DFT results

| Crystal | Symmetry | Case | Theory | Hole conductivity effective mass (directional harmonic mean) [m₀] |
|---|---|---|---|---|
| cubic CsRbKScH6 | F-43m, No. 216 | - | revTPSS | 1.401 |
| rhombohedral BiSbTe3 | R3m, No. 160 | two-dimensional structure, thickness 1 layer | DFT-LDA | 0.352 |